Computed values

According to BEEF-vdW, Rh2PtAl (space group I-4m2) has a density of states within about 0.4 eV of the Fermi energy of 1.012 states/eV per atom.

At the HISS level, rhombohedral ZnReF6 (11-20) (space group R-3, no. 148) (10.3 Å thin film) shows a computed E_gap of 4.13 eV.

According to mBEEF, neutral Zr on the Hf site (site 1 of 2) in tetragonal ordered Hf0.4Zr0.4Ti0.2N (space group I4mm, no. 107) (periodic cell with 50 atoms) has a density of states within about 0.4 eV of the Fermi energy of 0.356 states/eV per atom.

According to PBEsol, a neutral Li vacancy (site 2 of 3) in Li2US3 (space group C2/m) (36-atom cell) has an average outward relaxation of the first-neighbor shell around the defect of 0.080 Å and a displacement d_max of the most displaced host atom of 0.090 Å.

At the SevenNet-l3i5 (machine-learned potential) level, hexagonal HfTaB4 (11-20) (space group P6/mmm, no. 191) (6.2 Å thin film) shows a γ_surf of 2.14 J/m2.

At the PBEsol level, orthorhombic Ti5Ru6Al (space group Immm, no. 71) shows a θ_D from elastic constants of 502.9 K.

According to HSE06, orthorhombic Ti2N2O (010) (space group Cmc21, no. 36) (12.0 Å thin film) has an EA of 2.22 eV.

At the PBEsol level, neutral interstitial Ba in trigonal Ba3Ti2PbO9 (space group P-3m1, no. 164) (30-site supercell, all Δμ = 0 relative to the elemental phases) (remark: doubtful: the cell isn't fully relaxed) shows a ΔE_f of 4.07 eV.

According to HSE06, TaNbRu4Co2 (space group Pmm2) has a density of states within about 0.4 eV of the Fermi energy of 0.695 states/eV per atom.

At the PBEsol level, substitutional Ga on the Ge site (4-fold site) in orthorhombic Sr2MgAu4Ge3 (space group C222, no. 21) (1 out of 9) shows a substitutional energy of -0.05 eV.

According to r2SCAN+rVV10, tetragonal Nb5VW4 (101) (space group P4/mmm, no. 123) (12.5 Å thin film) has a γ_surf of 3.62 J/m2.

According to r2SCAN+rVV10, tetragonal ScZrSi (100) (space group P4/nmm, no. 129) (4.0 Å thin film) has a density of states within about 0.2 eV of the Fermi energy of 1.743 states/eV per atom.

At the HSE06 level, a neutral N vacancy (site 1 of 2) in tetragonal Hf5CN4 (space group I4/mmm, no. 139) (50-site supercell, all Δμ = 0 relative to the elemental phases) (remark: doubtful: it includes the strain energy of another functional's geometry) shows a ΔE_f of 3.48 eV.

According to HSE06, hexagonal LiCo6Ge6 (space group P6/mmm, no. 191) has a computed E_gap of 0.00 eV.

According to LDA, orthorhombic Ag2AsS3 (010) (space group Imm2, no. 44) (11.4 Å thin film) (remark: doubtful: it includes the strain energy of another functional's geometry) has a γ_surf of 0.32 J/m2.

At the r2SCAN level, rhombohedral Pd4Ag (10-11) (space group R-3m, no. 166) (9.5 Å thin film) shows a γ_surf of 1.65 J/m2.